First-principles data

Compound & Case & Theory & Change in the pre-reaction adsorption energy on including ZPE [eV] & Change in zero-point energy from the separated reactants to the separated products [eV] \\
\hline
hydroxylated α-Al2O3(0001), with 15.3 bridging OH per nm² & reaction O-H* + Cu(hfac)2 → O-Cu(hfac)* + Hhfac (first ligand exchange), 1.37 nm² cell & r²SCAN+rVV10 & -0.01 & -0.02 \\